| formula | space group | method | remark | result |
|---|---|---|---|---|
| intermetallic GdZn2 | Fd-3m | DFT-PBEsol | - | highest spin polarisation of the phonon-limited conductivity along any direction 0.00 %; magnitude of the mean phonon-limited current spin polarization 0.00 %; phonon-limited electrical resistivity at room temperature in the lowest-resistivity direction 46.52 μΩ cm |
| intermetallic Fe2MnAl | I4/mmm | DFT-PBEsol | relaxed again into space group I4/mmm | highest spin polarisation of the phonon-limited conductivity along any direction 0.00 %; magnitude of the mean phonon-limited current spin polarization 0.00 %; phonon-limited electrical resistivity at room temperature in the lowest-resistivity direction 165.43 μΩ cm |
| intermetallic GdZnSn | P6_3/mmc | DFT-PBEsol | - | highest spin polarisation of the phonon-limited conductivity along any direction 0.00 %; magnitude of the mean phonon-limited current spin polarization 0.00 % |
| intermetallic FeAu4 | I4/m | DFT-PBEsol | - | highest spin polarisation of the phonon-limited conductivity along any direction 0.00 %; magnitude of the mean phonon-limited current spin polarization 0.00 %; phonon-limited electrical resistivity at room temperature in the lowest-resistivity direction 17.99 μΩ cm |
| intermetallic Mn2CuAl3 | Cmmm | DFT-PBEsol | - | highest spin polarisation of the phonon-limited conductivity along any direction 0.00 %; magnitude of the mean phonon-limited current spin polarization 0.00 %; phonon-limited electrical resistivity at room temperature in the lowest-resistivity direction 58.40 μΩ cm |
| LaMn2Ge2 (lanthanum manganese germanide) | I4/mmm | DFT-PBEsol | - | highest spin polarisation of the phonon-limited conductivity along any direction 0.00 %; magnitude of the mean phonon-limited current spin polarization 0.00 %; phonon-limited electrical resistivity at room temperature in the lowest-resistivity direction 177.62 μΩ cm |
| intermetallic MnCu4Sn | F-43m | DFT-PBEsol | - | highest spin polarisation of the phonon-limited conductivity along any direction 0.00 %; magnitude of the mean phonon-limited current spin polarization 0.00 %; phonon-limited electrical resistivity at room temperature in the lowest-resistivity direction 17.94 μΩ cm |
| AuCrTe4 | P2/m | DFT-PBEsol | - | highest spin polarisation of the phonon-limited conductivity along any direction 0.00 %; magnitude of the mean phonon-limited current spin polarization 0.00 %; phonon-limited electrical resistivity at room temperature in the lowest-resistivity direction 78.23 μΩ cm |
| intermetallic GdPb3 | Pm-3m | DFT-PBEsol | - | highest spin polarisation of the phonon-limited conductivity along any direction 0.00 %; magnitude of the mean phonon-limited current spin polarization 0.00 % |
| MgMnGe (magnesium manganese germanide) | P4/nmm | DFT-PBEsol | - | highest spin polarisation of the phonon-limited conductivity along any direction 0.00 %; magnitude of the mean phonon-limited current spin polarization 0.00 %; phonon-limited electrical resistivity at room temperature in the lowest-resistivity direction 72.56 μΩ cm |
| ZrAl3-type MnPd3 | - | DFT-PBEsol | - | highest spin polarisation of the phonon-limited conductivity along any direction 0.00 %; magnitude of the mean phonon-limited current spin polarization 0.00 %; phonon-limited electrical resistivity at room temperature in the lowest-resistivity direction 12.48 μΩ cm |